Simulation summary

tetragonal Zr2Ir(211) surface [#140] by r2SCAN → surface energy 1.89 J/m²
tetragonal MnSn(110) surface [#129] by r2SCAN → surface energy 0.56 J/m²
Sr3Ga2O6 [I4/mmm], (110) surface by r2SCAN+rVV10 → surface energy 1.25 J/m²
tetragonal Cd5OS4(101) surface [#119] by r2SCAN+rVV10 → surface energy 0.69 J/m²
trigonal Li2BaTe2(01-11) surface [#164] by r2SCAN → surface energy 0.25 J/m²
Ba2Rh3Sn5 [Ibam], (121) surface by r2SCAN → surface energy 0.80 J/m²
monoclinic RbCaPS4(011) surface [#11] by r2SCAN → surface energy 0.20 J/m²
monoclinic MgZr4O9(201) surface [#12] by r2SCAN (remark: may be polar) → surface energy 1.36 J/m²
trigonal VFe3Si2(10-14) surface [#164] by r2SCAN → surface energy 2.12 J/m²
Ag6MnF12 [R-3], (0001) surface by r2SCAN → surface energy 0.23 J/m²
α-tantalum hemicarbide(01-12) surface by r2SCAN → surface energy 3.15 J/m²
monoclinic cyanuric chloride(31-1) surface [#15] by r2SCAN+D4 → surface energy 0.15 J/m²
K2SiN2 [Ibam], (110) surface by r2SCAN → surface energy 0.31 J/m²
defect chalcopyrite HgGa2S4 [I-4], (100) surface by r2SCAN+rVV10 → surface energy 0.62 J/m²
Ti3InC2 MAX phase(10-10) surface by r2SCAN → surface energy 2.03 J/m²
half-Heusler ZrPtPb(100) surface by r2SCAN → surface energy 1.65 J/m²
half-Heusler ScRhTe(110) surface by r2SCAN+rVV10 → surface energy 1.30 J/m²
rhombohedral CdGaSbTe(01-18) surface [#160] by r2SCAN+rVV10 → surface energy 0.49 J/m²
SrCo2GeN [Cmcm], (112) surface by r2SCAN → surface energy 1.03 J/m²
rhombohedral Li6AgCd2(02-21) surface [#166] by r2SCAN → surface energy 0.67 J/m²
cubic Ni7Pd(331) surface [#225] by r2SCAN → surface energy 2.21 J/m²
orthorhombic BaYCuS3(011) surface [#63] by r2SCAN → surface energy 0.58 J/m²
La2MgMnO6 [R-3], (11-23) surface by r2SCAN → surface energy 1.57 J/m²
tetragonal Th2Ni2Pd(211) surface [#127], treated as non-magnetic by r2SCAN → surface energy 1.31 J/m²
monoclinic ZnCrF5(001) surface [#15] by r2SCAN+U → surface energy 0.56 J/m²
chalcopyrite ZnSnAs2 [I-42d], (101) surface by r2SCAN+rVV10 (remark: may be polar) → surface energy 0.93 J/m²
monoclinic Cs2TeSe4(22-1) surface [#12] by r2SCAN+rVV10 → surface energy 0.29 J/m²
NaBaBi [P-62m], (10-10) surface by r2SCAN → surface energy 0.56 J/m²
orthorhombic Tm2Ni3In5(100) surface [#36], treated as non-magnetic by r2SCAN → surface energy 1.24 J/m²
tetragonal YMg4Pd15(113) surface [#123] by r2SCAN → surface energy 1.49 J/m²
tetragonal PdSeI(001) surface [#131] by r2SCAN+rVV10 → surface energy 0.30 J/m²
rhombohedral ordered Mg0.8Hg0.2S(11-26) surface [#160] by r2SCAN (remark: may be polar) → surface energy 0.76 J/m²